DFT results

According to DFT-HSE06, LaAgSeSO8 (P3m1) (+1.2% biaxial strain in the (0001) plane) has a computed smallest direct gap of 4.940 eV, an energy relative to the unstrained cell of 0.962 meV/atom and a mean in-plane stress, positive in tension of 1.029 GPa.